Within PET-OMAD-S (machine-learned potential), Al₄Ga₂N₃As₃ (P3m1, #156) (under uniaxial strain of -0.8% in the [1-100] direction) is found to have a strain energy per atom of 0.192 meV/atom and a uniaxial stress (+ tensile, − compressive) of -0.581 GPa.

RuRhAl4 (Cmmm) was studied in LAK, where its computed bandgap equals 0.00 eV.

Hf2TiNi4Ge4 (Immm) (-0.8% uniaxial strain along [010]) was studied in r2SCAN meta-GGA, where its computed bandgap equals 0.00 eV.

Within rev-vdW-DF2, ordered Sn₀.₆₂₅Ge₀.₃₇₅O (P4mm, #99) (P4mm configuration, 50% heteroatomic pairs) is found to have a computed minimum direct band gap of 1.445 eV.

Within MVS, Ir₈W (I4/mmm, #139) is found to have a density of states N(E) averaged over approximately EF ± 0.2 eV of 0.666 states/eV per atom.

Within WC, Al₅Co₂Mn (I4/mmm, #139) is found to have a magnetic moment per atom of 0.23 μ_B/atom.

Within r2SCAN meta-GGA, CoSr₂Ge (R3m, #160) (under uniaxial strain of -2% in the [0001] direction) is found to have a density of states N(E) averaged over approximately EF ± 0.2 eV of 1.007 states/eV per atom, a strain energy per atom of 1.795 meV/atom and a uniaxial stress (+ tensile, − compressive) of -0.900 GPa.

MnFe7 (Fm-3m) was studied in rVV10 (remark: doubtful: it includes the strain energy of another functional's geometry), where its formation energy from the elements equals 0.23 eV/atom.

LuMn2Sn2 (I4/mmm) (-3% biaxial strain in the (100) plane) was studied in HSE06 hybrid DFT (remark: not the ground state), where its magnetic moment per atom equals 0.00 μ_B/atom.

AlInO₃ (R3c, #161) (biaxially strained by -1% in the (0001) plane) was studied in GW (G₀W₀@r2SCAN), where its computed minimum direct band gap equals 4.656 eV.

Within DFT (PBEsol), Ni₇W₆ (R-3m, #166) is found to have a volume of 12.6 Å³/atom.

Ta2Nb5 (I4/mmm) (-1% biaxial strain in the (001) plane) was studied in PET-MAD-S 1.6 (machine-learned potential), where its strain energy per atom equals 1.162 meV/atom and its direction-averaged in-plane stress σip (positive for tension) equals -1.064 GPa.

Within r2SCAN+D3(BJ), ZnSnO₂ (P2₁/m, #11) (under an applied pressure of 5 GPa) (remark: doubtful) is found to have a computed minimum direct band gap of 1.391 eV.

Within MS-PBEl, Cd₂PdY₃ (P4/mmm, #123) is found to have a density of states N(E) averaged over approximately EF ± 0.2 eV of 0.703 states/eV per atom.

TiSHI (R3m, #160) was studied in TASK, where its hole eff. mass (directional harmonic avg.) equals 1.079 m_e and its median energy of optical transitions equals 4.064 eV.

Within DFT (PBEsol), Ti2SiMoC4 (P3m1) is found to have a density of states N(E) averaged over approximately EF ± 0.4 eV of 0.394 states/eV per atom.

Within HSE06 hybrid DFT, V2Pd3Pt3 (Fmmm) is found to have a computed bandgap of 0.00 eV.

CrNb2CN2 (I4/mmm) was studied in DFT (PBEsol), where its density of states N(E) averaged over approximately EF ± 0.2 eV equals 0.427 states/eV per atom, its spin polarization near the Fermi level equals 10.13 %, its shear modulus (VRH average) equals 137.6 GPa, its Hill-averaged Young's modulus equals 352.1 GPa, its C11 equals 529.3 GPa and its C12 equals 278.9 GPa.

Pb₄Si₃ (R3m, #160) was studied in DFT (PBEsol), where its volume equals 30.4 Å³/atom.

In4B3N6P (R3m) was studied in PET-OMat-S (machine-learned potential), where its formation energy from the elements equals 0.10 eV/atom.

Bi₂SO₅ (P1, #1) (under an applied pressure of 7.5 GPa) was studied in HSE06 hybrid DFT, where its unit cell dimension a equals 4.041 Å, its length of lattice vector b equals 4.041 Å, its unit-cell parameter c equals 6.799 Å, its ρ_calc equals 8.501 g/cm^3, its average nearest-neighbor distance equals 1.852 Å and its shortest S nearest-neighbour distance equals 1.500 Å.

Na2MnF6 (P-31m) (spins alternating (10-10) planes) was studied in TM, where its largest single-site spin moment (m_max) equals 2.684 μB.

Sc2Ni9Ga (P4/mmm) was studied in MACE-MPA-0 (machine-learned potential), where its frequency of the lowest Γ-point optical mode (negative values denote imaginary frequencies) equals 93.26 cm^-1.

Within rVV10, C6H12N2S4 (P-1) is found to have an optical extinction coefficient at a wavelength of 193 nm of 0.647.

Within SCAN, SnCaC₂O₆ (R-3, #148) is found to have a median energy of optical transitions of 7.811 eV.

Mg₅CaSe₆ (C2/m, #12) was studied in DFT (PBEsol), where its average electron effective mass equals 0.34 m_e.

ordered HfSe₂.₅S₀.₅ (Pm, #6) was studied in r2SCAN+D3(BJ) (remark: doubtful), where its average electron effective mass equals 0.40 m_e.

RuNi2Cu3 (Pm) (-1% biaxial strain in the (010) plane) was studied in HSEsol, where its density of states N(E) averaged over approximately EF ± 0.2 eV equals 0.464 states/eV per atom.

Ba2SeH2 (I4/mmm) was studied in vdW-DF3-opt2, where its average electron effective mass equals 0.45 m_e.

ordered In₀.₂₅Al₀.₅Ga₀.₂₅Sb₀.₇₅As₀.₂₅ (Pm, #6) was studied in r2SCAN+D3(BJ) (remark: doubtful: it includes the strain energy of another functional's geometry), where its formation energy from the elements equals -0.22 eV/atom.

LiInSi (F-43m) was studied in optB88-vdW, where its Poisson's ratio from the Hill-averaged bulk and shear moduli equals 0.177, its polycrystalline longitudinal elastic wave velocity vl equals 5.012 km/s, its transverse acoustic velocity vT in polycrystalline form equals 3.139 km/s and its θD from the mean sound velocity equals 373.9 K.

Within HSE06+D3, Hf2SnSe6 (R-3) is found to have a volume of 26.3 Å³/atom.